DFT-r2SCAN run on hexagonal TaN (P-6m2), vacancy-assisted Y migration, on Ta's site, paired with a vacancy of Ta finished: Bader charge of Y (at the transition state) = 1.70 e, magnetic moment of Y (at the transition state) = 0.02 μB, relaxation volume (at the transition state) = 4.5 Å³, shortest Y-N distance (at the transition state) = 2.27 Å, shortest Y-Ta distance (at the transition state) = 2.88 Å
DFT-r2SCAN run on Rh (Fm-3m), Y on Rh's site finished: Bader charge of Y = 1.58 e, magnetic moment of Y = 0 μB, relaxation volume = 9.6 Å³, shortest Y-Rh distance = 2.76 Å
DFT-r2SCAN run on cubic Y2O3, N substituting for O complexed with Hf substituting for Y, charge 0, on the Y site with 6 O at 2.25 to 2.33 Å finished: Bader charge of Y (one atom 4.0 Å from the defect's centre) = 2.21 e
DFT-r2SCAN run on Y atom inserted into amorphous Mo2C, relaxed from the largest voids, mean over sites (remark: a learned potential made the glass) finished: Bader charge of Y (at rest) = 1.59 e, Bader volume of Y (at rest) = 13.1 Å³, magnetic moment of Y (at rest) = 0 μB, distance from Y to its nearest atom (at rest) = 2.40 Å
r2SCAN on r2SCAN+rVV10 geometries run on hydroxylated α-cristobalite SiO2(101) (single silanols, 4.9 OH/nm²), Y atom (in C10H10Y; bonded to 10 C, and to 2 O of the surface) of the adsorbed product of the step O-H* + YCp3 → O-Y(C5H5)2* + CpH, coverage 0.61 per nm² (remark: the product may have lower forms) finished: Bader charge of Y (ground state) = 2.05 e, Bader charge of Y (with the core hole, counting its charge) = 2.18 e, adsorbate's gain of Bader electrons with the core hole (which overstates the charge transfer) = 0.18
DFT-r2SCAN run on cubic NiAl (Pm-3m), vacancy-assisted Y migration, on Al's site, paired with a vacancy of Al finished: Bader charge of Y (at the transition state) = 1.46 e, magnetic moment of Y (at the transition state) = 0 μB, relaxation volume (at the transition state) = 14.4 Å³, shortest Y-Ni distance (at the transition state) = 2.57 Å, shortest Y-Al distance (at the transition state) = 2.94 Å
DFT-r2SCAN run on Y atom inserted into amorphous HfO2, charge +3, mean over cells (remark: a learned potential made the glass) finished: Bader charge of Y (at the start of migration) = 2.27 e, net spin moment (at the start of migration) = 0.0 μB, distance from Y to its nearest atom (at the start of migration) = 2.20 Å, strain energy of the glass (at the start of migration) = 4.81 eV